First-principles data

LDA run on (0001)-oriented K2BaO2 surface [#164] finished: E_surf = 0.14 J/m^2
r2SCAN run on BaMgSb [P4/nmm] finished: formation energy per atom = -0.82 eV per atom
r2SCAN+rVV10 run on Bi3Mo4As3Te8 [#143] finished: V/N = 29.4 Å³ per atom
HSE06 run on MgVO2 [#10] finished: calculated direct band gap = 3.26 eV
r2SCAN run on GaAl4N5 [Cmc21], (510) surface finished: IP = 5.79 eV
r2SCAN run on Ag23SnTcSb7O32 [#5] finished: formation energy per atom = -0.79 eV per atom
r2SCAN run on BaFe2Al9 [#191] finished: formation energy per atom = -0.27 eV per atom
optB86b-vdW run on PbCdBr4 [#88] finished: V/N = 31.6 Å³ per atom
r2SCAN run on (210)-oriented Cr3Si-type Mo3Pt surface finished: work function Φ = 4.51 eV
r2SCAN run on Mn2CrSbO6 [P21], (10-2) surface finished: non-dissociative H2 adsorption energy with the r2SCAN functional = -0.28 eV
r2SCAN run on (001)-oriented Ba2Os2Cu4P5 surface [#139] finished: E_surf = 0.74 J/m^2
r2SCAN run on KVO2 [#166] finished: largest atom-resolved magnetic moment = 1.52 Bohr magnetons, magnetization = 0.00 T, ferromagnetic stabilization energy relative to the lowest competing magnetic order = -18 meV per magnetic atom
r2SCAN run on MnAlAs2 [#156] finished: largest atom-resolved magnetic moment = 3.99 Bohr magnetons, magnetization = 0.56 T, unsigned degree of spin polarisation at EF = 100 %, ferromagnetic stabilization energy relative to the lowest competing magnetic order = 23.5 meV per magnetic atom
r2SCANh run on Rb2PtGeTe4 [#140] finished: magnetization M = 0.00 μB/atom
r2SCAN run on MgRh2Pb2 [P-3m1] finished: V/N = 20.2 Å³ per atom
HSE06 run on HgIn2O4 [#227] finished: calculated direct band gap = 1.73 eV, bandgap calculated with spin–orbit coupling (SOC) = 1.60 eV
r2SCAN+rVV10 run on CrAs [#194] finished: shear modulus G = 69 GPa, Young's modulus of elasticity = 170 GPa
r2SCAN run on MgB7 [Imma] finished: shear modulus G = 195 GPa, Young's modulus of elasticity = 435 GPa
r2SCAN run on TaPd2 [#71] finished: mass density = 14.03 g/cm^3, E_hull (compound itself excluded from the hull) = -11 meV per atom, cohesive energy of the solid = 5.82 eV per atom, density of states at the Fermi level = 0.57 per eV per atom
r2SCAN+rVV10 run on (221)-oriented Rb4K4Hg3CdTe4 surface [#99] finished: E_surf = 0.30 J/m^2
r2SCAN run on BiSc2SbO6 [#146] finished: mass density = 5.87 g/cm^3, cohesive energy of the solid = 5.53 eV per atom
r2SCAN+rVV10 run on Ba2Sr3CaMg2Si4O16 [#156] finished: mass density = 4.61 g/cm^3, E_hull (compound itself excluded from the hull) = 7 meV per atom, cohesive energy of the solid = 6.22 eV per atom
r2SCAN run on (101)-oriented kotoite-type Cd3(BO3)2 surface finished: IP = 5.92 eV
r2SCAN run on Ti4CuAl11 [#139] finished: magnetization M = 0.00 μB/atom
r2SCAN run on Zr3SnO7 [Pmmn] finished: magnetization M = 0.00 μB/atom
r2SCAN run on (331)-oriented pyrochlore Mn2In2O7 surface (remark: may be polar) finished: E_surf = 1.59 J/m^2
r2SCAN run on (211)-oriented CdZn2F6 surface [#60] finished: E_surf = 0.62 J/m^2
PBEsol run on ScPt5Bi2 [I4/mmm] finished: magnetization M = 0.00 μB/atom
r2SCAN run on (110)-oriented TaZn2Al surface [#123] finished: work function Φ = 4.27 eV
r2SCAN run on K4Be3O5 [#15] finished: bulk modulus = 52 GPa
r2SCAN+rVV10 run on KIrTe3 [#11] finished: magnetization M = 0.00 μB/atom
r2SCAN run on YNi5Si2 [Immm] finished: mass density = 6.95 g/cm^3, E_hull (compound itself excluded from the hull) = 34 meV per atom, cohesive energy of the solid = 5.17 eV per atom, density of states at the Fermi level = 0.48 per eV per atom